Calculated properties

Cd₃Zn₂SeTe₄ (space group I4̄m2, no. 119) was studied in HSE06, where its length of lattice vector a equals 4.455 Å, its unit cell dimension c equals 31.62 Å, its mass per unit volume equals 5.594 g/cc, its mean NN distance equals 2.710 Å and its shortest interatomic distance d_min equals 2.563 Å.

Measurements on TiN (Fm-3m) find a = 4.23 Å. rock-salt TiN (space group Fm3̄m, no. 225) was studied in r2SCAN, where its length of lattice vector a equals 4.240 Å.

Within r2SCAN, MgBeSi2P4 (space group I-4) is found to have a length of lattice vector a of 5.367 Å and a unit cell dimension c of 10.40 Å.

Within PBEsol, a (100)-oriented film of CaVO₃ (thickness: approx. 8 Å) is found to have a length of lattice vector a of 5.266 Å, a b lattice parameter of 7.466 Å, a mean NN distance of 1.924 Å and a vertical height h between the lowest and highest atoms of 7.296 Å.

Within r2SCAN, germanium replacing antimony (next to 4 Ga) in ordered Ga₀.₇₅Al₀.₂₅Sb (space group C222₁, no. 20) (on 1 of 16 sublattice sites) is found to have a length of lattice vector a of 12.23 Å, a b lattice parameter of 12.23 Å, a unit cell dimension c of 6.116 Å, a ⟨dNN⟩ (dopant site, 4-fold coordination) of 2.462 Å and a ΔV_atom/V_atom of -1.471 %.

Within HSE06, arsenic replacing phosphorus (3-fold site) in Mg₂LaZnP₃ (space group P6₃/mmc, no. 194) (on 1 of 18 sublattice sites) is found to have a length of lattice vector a of 4.144 Å, a unit cell dimension c of 21.48 Å, a ⟨dNN⟩ (dopant site, 3-fold coordination) of 2.672 Å and a ΔV_atom/V_atom of 0.423 %.

Mg₃SSe₂ (space group Cc, no. 9) was studied in HSE06, where its length of lattice vector a equals 7.159 Å, its b lattice parameter equals 12.41 Å, its unit cell dimension c equals 7.155 Å, its mass per unit volume equals 2.913 g/cc, its mean NN distance equals 2.494 Å and its angle β between the conventional lattice vectors a and c equals 109.4 °.

Within r2SCAN, SrPd₂GeP (space group I4mm, no. 107) is found to have a length of lattice vector a of 4.325 Å and a unit cell dimension c of 10.00 Å.